{"compound": "La", "system": "(0001) film, about 9 Å thick", "method": "PBE", "remark": "doubtful: the average over energy may be far from the value at the Fermi level itself, and can even change the other way", "average DOS within approximately ±0.2 eV of the Fermi level [states/eV per atom]": 2.493}
{"compound": "TiSbSe₂Te₂", "space_group": "Pm", "method": "LDA+SOC", "average DOS within approximately ±0.2 eV of the Fermi level [states/eV per atom]": 0.386}
{"compound": "intermetallic TiNbRu₂", "system": "slab model of the (110) surface, ~9 Å thick, outermost Ru replaced by Co", "method": "r²SCAN", "remark": "doubtful", "average DOS within approximately ±0.2 eV of the Fermi level [states/eV per atom]": 0.785}
{"compound": "hafnium tungsten nitride (HfWN₂)", "space_group": "P6̄m2", "system": "(112̄0) surface, 5.8 Å thick layer", "method": "PBEsol", "average DOS within approximately ±0.2 eV of the Fermi level [states/eV per atom]": 0.652}
{"compound": "titanium niobium nitride (TiNbN₂)", "space_group": "I4₁/amd", "system": "(001) surface, 8.6 Å thick layer", "method": "PBEsol", "average DOS within approximately ±0.2 eV of the Fermi level [states/eV per atom]": 0.512}
{"compound": "InGaAsSb", "space_group": "P3m1", "method": "PBE", "average DOS within approximately ±0.2 eV of the Fermi level [states/eV per atom]": 0.111}
{"compound": "lanthanum aluminum germanide", "system": "slab model of the (110) surface, approximately 8 Å thick", "method": "r²SCAN", "average DOS within approximately ±0.2 eV of the Fermi level [states/eV per atom]": 0.469}
{"compound": "Ta₂SSe₃", "space_group": "Pm", "method": "SCAN", "average DOS within approximately ±0.2 eV of the Fermi level [states/eV per atom]": 0.635}
{"compound": "Ru2ZnSi", "space_group": "P4/mmm", "system": "(110) surface, 8.2 Å film", "method": "RPBE", "average DOS within approximately ±0.2 eV of the Fermi level [states/eV per atom]": 1.028}
{"compound": "ZrSSe", "space_group": "R3m", "method": "LDA (VWN)", "remark": "doubtful", "average DOS within approximately ±0.2 eV of the Fermi level [states/eV per atom]": 0.190}
{"compound": "cobalt copper silicide (CoCuSi₂)", "system": "slab model of the (010) surface, ~11 Å thick, indexed on the ordered crystal's axes", "method": "PBEsol", "average DOS within approximately ±0.2 eV of the Fermi level [states/eV per atom]": 0.502}
{"compound": "In", "space_group": "P63/mmc", "system": "(10-10) surface, 5.8 Å film", "method": "PBEsol", "average DOS within approximately ±0.2 eV of the Fermi level [states/eV per atom]": 0.515}
{"compound": "intermetallic TiTaAl₄(010)", "space_group": "Amm2", "system": "5.8 Å thick layer", "method": "LDA", "average DOS within approximately ±0.2 eV of the Fermi level [states/eV per atom]": 0.616}
{"compound": "intermetallic WMo(010)", "space_group": "Cmme", "system": "8.9 Å thick layer", "method": "PBE", "average DOS within approximately ±0.2 eV of the Fermi level [states/eV per atom]": 0.798}
{"compound": "hcp ruthenium(0001)", "space_group": "P6₃/mmc", "system": "17.2 Å thick layer", "method": "PBE", "average DOS within approximately ±0.2 eV of the Fermi level [states/eV per atom]": 1.016}
{"compound": "molybdenum rhenium sulfide (MoReS₄)", "space_group": "Cm", "system": "two-dimensional (2D) nanosheet, 1L", "method": "WC", "average DOS within approximately ±0.2 eV of the Fermi level [states/eV per atom]": 0.501}
{"compound": "intermetallic RuPt(112̄0)", "space_group": "P6̄m2", "system": "6.8 Å thick layer", "method": "LDA", "average DOS within approximately ±0.2 eV of the Fermi level [states/eV per atom]": 1.531}
{"compound": "intermetallic Sc₂Ni₂Sn(100)", "space_group": "P4/mbm", "system": "7.1 Å thick layer", "method": "PBE", "average DOS within approximately ±0.2 eV of the Fermi level [states/eV per atom]": 0.726}
{"compound": "Ta4WC5", "space_group": "I4/m", "system": "(100) surface, 10.6 Å film", "method": "PBE", "average DOS within approximately ±0.2 eV of the Fermi level [states/eV per atom]": 0.330}
{"compound": "intermetallic FePtGa₂(110)", "space_group": "P4/mmm", "system": "10.5 Å thick layer", "method": "PBEsol", "remark": "doubtful", "average DOS within approximately ±0.2 eV of the Fermi level [states/eV per atom]": 0.705}
{"compound": "MoP", "space_group": "P63/mmc", "method": "PBEsol", "average DOS within approximately ±0.2 eV of the Fermi level [states/eV per atom]": 0.429}
{"compound": "fluorite-type Al₂Cu(110)", "system": "8.1 Å thick layer", "method": "LDA", "average DOS within approximately ±0.2 eV of the Fermi level [states/eV per atom]": 0.475}
{"compound": "NiAs-type SnCu(101̄0)", "system": "3.6 Å thick layer", "method": "r²SCAN", "average DOS within approximately ±0.2 eV of the Fermi level [states/eV per atom]": 0.484}
{"compound": "Ti₂GeSi₃(010)", "space_group": "P2/c", "system": "8.3 Å thick layer", "method": "WC", "average DOS within approximately ±0.2 eV of the Fermi level [states/eV per atom]": 0.563}